Calculated properties

Task: estimate the DFT-r2SCAN result for KLu₂NbO₆ (R3, no. 146).
Answer: density 6.833 g/cm^3, average distance from each atom to its closest neighbor 2.094 Å, a-axis lattice constant 5.655 Å, cell length c 15.21 Å and mean K-site bond distance (CN = 3) 2.541 Å

Task: estimate the r2SCANh result for AgCdVSO₃ (P1, no. 1) (using the AgZnVSO₃ cell parameters).
Answer: theoretical smallest direct gap 2.597 eV